C₄H₁₃N₃NiO₆V₂ (space group P1̄)
functional: r2SCAN+rVV10 shifted to the HSE06 gap
static refractive index n(0): 1.82
high-frequency relative permittivity: 3.31
589 nm refractive index: 1.88
optical birefringence (λ → ∞): 0.053
double refraction for 589 nm light: 0.070
Abbe number: 16

LaY₂In₃Te₆ (space group C2/m)
functional: r2SCAN+rVV10 shifted to the HSE06 gap
static refractive index n(0): 3.16
high-frequency relative permittivity: 9.98
589 nm refractive index: 3.85
optical birefringence (λ → ∞): 0.171
double refraction for 589 nm light: 0.436
threshold energy for direct absorption of 1 per micrometer: 1.84 eV

Rb₄Cd₃Cl₁₀ (space group I4/mmm)
functional: r2SCAN+rVV10 shifted to the HSE06 gap
static refractive index n(0): 1.72
high-frequency relative permittivity: 2.94
589 nm refractive index: 1.74
optical birefringence (λ → ∞): 0.003
double refraction for 589 nm light: 0.003
Abbe number: 35

CoP2 (space group P21/c)
functional: r2SCAN shifted to the HSE06 gap
static refractive index n(0): 4.48
high-frequency relative permittivity: 20.1
589 nm refractive index: 5.16
optical birefringence (λ → ∞): 0.235
double refraction for 589 nm light: 0.498
threshold energy for direct absorption of 1 per micrometer: 1.19 eV

Rb2AlH5 (space group P4/mmm)
functional: r2SCAN shifted to the HSE06 gap
static refractive index n(0): 1.68
high-frequency relative permittivity: 2.81
589 nm refractive index: 1.72
optical birefringence (λ → ∞): 0.049
double refraction for 589 nm light: 0.055
Abbe number: 24

BiAlO₃ (space group Pmc2₁)
functional: r2SCAN shifted to the HSE06 gap
static refractive index n(0): 2.22
high-frequency relative permittivity: 4.93
589 nm refractive index: 2.29
optical birefringence (λ → ∞): 0.128
double refraction for 589 nm light: 0.145
Abbe number: 25

GdAtBr2 (space group C2/m)
functional: r2SCAN+rVV10 shifted to the HSE06 gap
static refractive index n(0): 1.94
high-frequency relative permittivity: 3.77
589 nm refractive index: 2.00
optical birefringence (λ → ∞): 0.088
double refraction for 589 nm light: 0.105
Abbe number: 24

Fr2HF (space group I41/amd)
functional: r2SCAN+rVV10 shifted to the HSE06 gap
static refractive index n(0): 1.72
high-frequency relative permittivity: 2.97
589 nm refractive index: 1.76
optical birefringence (λ → ∞): 0.026
double refraction for 589 nm light: 0.036
Abbe number: 22